ThNBr (P4/nmm), ε_biax = -1% in the (001) plane | r²SCAN+D3(BJ) | volume 21.4 Å³/atom
beta1-Cu3Al (Fm-3m), -1.5% uniaxial strain along [111] | r2SCAN | volume 12.0 Å³/atom